| compound | system | theory | remark | ΔGPC relative to isolated reactants (T = 25 °C) [kJ mol⁻¹] |
|---|---|---|---|---|
| aqueous-phase rupture of the Si–O linkage by the HF/H₃O⁺ pair in titanium silicate modeled as the cluster SiF₃-OTi(OH)₃ | 3 more waters included explicitly, 1 mol dm⁻³ etchant with its components already associated, proceeds associatively | PBE0-D3(BJ)/SMD//B3LYP-D4 | this method missed its lab check; includes the metal's uptake of water; the metal may hold too few waters; forms with a further bridge, which can be much lower, were left out | -4.3 |
| aqueous cleavage of the Si-H bond in SiH(NH₂)₂-H (cluster model of H-rich nitride or polysilazane) by OH⁻ | 3 extra explicit H2O, [etchant] = 1 M, associative pathway | DLPNO-CCSD(T)/CBS//B3LYP-D4 plus ωB97M-V/SMD solvation | this method missed its lab check | -74.3 |
| aqueous cleavage of the Si-O bond of Si(OH)3-OB(OH)3⁻ (a cluster model of borosilicate glass) by H3PO4 with H3O⁺ | 3 more waters included explicitly, 1 mol dm⁻³ etchant with its components already associated, proceeds associatively | LC-ωPBE-D3(BJ)/SMD//B3LYP-D4 | this method missed its lab check | -26.7 |
| aqueous Si–N hydrolysis of the Si(NH₂)₂(OH)-NHSiH₃ cluster model of SiN_x with water as the attacking species | associative path, 1 extra explicit water, pure water | ωB97M-V/C-PCM//B3LYP-D4 | this method missed its lab check | -27.8 |
| HCl-mediated Ge–O bond scission in the GeO model cluster Ge(OH)-OGeOH in water | 3 more waters included explicitly, 1 mol dm⁻³ etchant with its components already associated, proceeds associatively | PBE0-D3(BJ)/SMD//B3LYP-D4 | this method missed its lab check | -34.8 |
| aqueous reaction of H₃PO₄ with Si(NH₂)₂(OH)–NHSiH₃ (a molecular model of silicon nitride) to cleave the Si–N linkage | 6 extra explicit H2O, [etchant] = 1 M, associative pathway | r2SCAN-D4/SMD//B3LYP-D4 | this method missed its lab check | -100.7 |
| the aqueous cleavage of the Si-Si bond of SiH2F-SiH3 (a cluster model of silicon) by HF2⁻ with NH4⁺ | 3 further explicit waters, etchant at 1 mol/L, its parts already together, associative path | r2SCAN-D4/SMD//B3LYP-D4 | this method missed its lab check | -111.6 |
| cleavage of the Zr-O bond in ZrF₃-OSi(OH)₃ (a model cluster for Zr silicate) by aqueous H₃PO₄ | 3 added explicit waters, c(etchant) = 1 mol/L, via initial addition of the new group to the metal | PBE0-D3(BJ)/SMD//B3LYP-D4 | this method missed its lab check; includes the metal's uptake of water; the metal may hold too few waters; forms with a further bridge, which can be much lower, were left out | -74.8 |
| Y–O bond cleavage in YF₂(H₂O)-OY(OH)₂(H₂O) (a cluster model of Y₂O₃) by HF₂⁻ in aqueous solution | 3 added explicit waters, c(etchant) = 1 mol/L, via initial addition of the new group to the metal | LC-ωPBE-D3(BJ)/SMD//B3LYP-D4 | this method missed its lab check; includes the metal's uptake of water; the metal may hold too few waters; forms with a further bridge, which can be much lower, were left out | -106.0 |
| aqueous acid hydrolysis with H₃O⁺ of the Y–O bond of Y(OH)₂(H₂O)–OSi(OH)₃ (cluster model of Y silicate) | microsolvated by 3 additional H2O, c(etchant) = 1 mol/L, bond hydrolysis | PBE0-D3(BJ)/SMD//B3LYP-D4 | this method missed its lab check; includes the metal's uptake of water; the metal may hold too few waters; forms with a further bridge, which can be much lower, were left out | -70.7 |
| Hf–O bond cleavage in Hf(OH)₃-OHf(OH)₃ (a cluster model of HfO₂) by HF₂⁻ in aqueous solution | 6 added explicit waters, c(etchant) = 1 mol/L, via initial addition of the new group to the metal | r2SCAN-D4/SMD//B3LYP-D4 | this method missed its lab check; includes the metal's uptake of water; the metal may hold too few waters; forms with a further bridge, which can be much lower, were left out | -165.2 |
| the aqueous cleavage of the Ge-O bond of Ge(OH)-OGeOH (a cluster model of GeO) by acid hydrolysis with H3O⁺ | 3 further explicit waters, etchant at 1 mol/L, associative path | PBE0-D3(BJ)/SMD//B3LYP-D4 | this method missed its lab check | -6.4 |